Computed values

Crystal & Space group & Theory & Bulk elastic modulus [GPa] & expt. \\
\hline
rhombohedral WCo3B2 & R-3m, No. 166 & r²SCAN & 303 & - \\
TmTe & P63/mmc & r²SCAN & 69 & TmTe (Fm-3m): bulk modulus 46.5 GPa (298 K) \\
Nb3N & C2/m & r²SCAN & 221 & - \\
monoclinic Nd4Cu5O11 & C2/m, No. 12 & r2SCAN+U & 131 & - \\
Fe3Ni24Ge4Sb & Pm-3m & r²SCAN & 200 & - \\
trigonal MoMn3Ga2C2 & P3m1, No. 156 & r²SCAN & 158 & - \\
B3O3N & P63/m & r²SCAN & 315 & - \\
orthorhombic MgMo2O5 & Cmcm, No. 63 & r2SCAN+U & 167 & - \\
monoclinic SrO2 & C2, No. 5 & r²SCAN & 66 & - \\
chalcopyrite MgGeAs2 & - & r²SCAN & 60 & - \\
BiAl3O6 & R-3 & r2SCAN+rVV10 & 72 & - \\
trigonal Cd5MnO4(OH)7F2 & P3m1, No. 156 & r2SCAN+rVV10 & 50 & - \\
denningite-type MnTe2O5 & - & r2SCAN+U & 54 & - \\
triclinic Cs10Rb2TiPb5Sn3S4 & P1, No. 1 & r2SCAN+rVV10 & 13 & - \\
tetragonal NaFe4N4 & I4/m, No. 87 & PBEsol & 161 & - \\
orthorhombic CdSnAs2 & Pna21, No. 33 & r2SCAN+rVV10 & 57 & - \\